First-principles data

Task: estimate the LDA result for Ba2 O1 P1 Sb1 Zn2 [Cm, No. 8].
Answer: calculated minimum direct band gap 0.398 eV

Q: What does PBEsol give for Sc4Ti2N [I4/mmm]?
A: The E_form is -0.18 eV per atom.